gaseous PtBr(CO)⁺, singlet, cation of: bromo(carbonyl)platinum / ωB97X-D3(BJ) / Pt-Br internuclear distance: 2.299 Å / Pt-C internuclear distance: 1.838 Å / Br–Pt–C angle: 92 degrees
gaseous PtBr2(CO)2, name: dibromodicarbonylplatinum / ωB97X-D3(BJ) / centre-to-ligand Pt–Br distance: 2.415 Å / centre-to-ligand Pt–C distance: 1.909 Å / ∠Br–Pt–Br: 92 degrees / smallest angle subtended at platinum by its bromine and carbon neighbours: 84 degrees / maximum Br-Pt-C angle: 177 degrees / ∠C–Pt–C: 99 degrees